{"compound": "amorphous Ga-Zn-O with Ga:Zn = 1:2", "system": "Zn atom (bonded to 4 O; 3.94 Å from the defect) at interstitial H (charge -1; as H on metal; nearest metals Zn at 1.7 Å, Zn at 1.8 Å, Zn at 1.9 Å, Zn at 2.6 Å and Zn at 3.3 Å)", "method": "DFT-r2SCAN", "remark": "not checked against measurements; a learned potential made the glass; usually not the lowest form at this charge; without the cell's charged background, about 0.2 eV higher per unit of positive charge; with the core hole its sign may differ", "initial-state Zn 1s binding energy relative to the average for zinc in the defect-free film [eV]": -0.09, "Zn 1s binding energy shift in the initial-state approximation, relative to the same atom without the defect [eV]": 0.02}